First-principles data

formula, system, theory, remark, sliding energy measured from the AbbA BccB registry [meV per unit cell], van der Waals gap (distance between facing atomic planes) [Å]
bilayer of GaSe-type Ga2SSe (S-Ga-Ga-Se from the bottom) on GaSe-type Ga2SSe (Se-Ga-Ga-S from the bottom) in AbbA AbbA stacking, "stacking listed bottom to top, anions in uppercase", r²SCAN+rVV10, not checked against measurements, 70.01, 3.839